According to r²SCAN, Al4Te3SSe2 (Cm) has a heat of formation of -0.77 eV atom⁻¹.
According to PBEsol, a neutral Cu self-interstitial in Sr2Au3CuGa4 (C222) (30-atom cell) has an electronic DOS in a window of about ±0.4 eV centered on the Fermi energy of 0.407 states/eV per atom.
According to HSEsol, a substitutional Cu impurity at the Co site in YCo2AlC (Cmcm) (1 in 12) has an electronic DOS in a window of about ±0.4 eV centered on the Fermi energy of 0.332 states/eV per atom.
According to optB88-vdW, a (110)-oriented surface of TiRhCuSn (F-43m) (4.4 Å film) has a workfunction of 4.50 eV.
At the r2SCAN+D3(BJ) level, a nanosheet of HfZrSe3Te (C2/m) (1 layer) shows a heat of formation of -1.32 eV atom⁻¹.
At the PBEsol level, MgIr2O6 (P42/mnm) shows an electronic DOS in a window of about ±0.4 eV centered on the Fermi energy of 0.507 states/eV per atom.
According to PBEsol, Mg2In4AlZnSn4 (I222) has a heat of formation of -0.01 eV atom⁻¹.
According to HSE06, a substitutional P impurity at the O site (site 3 of 4) in Ba4Zr3O10 (I4/mmm) (1 in 20) (remark: doubtful: the run may have ended in a false, metastable or unconverged electronic or spin state) has a calculated largest energy gap near the Fermi level of 2.026 eV and a calculated E_gap (HOMO-LUMO) of 0.000 eV.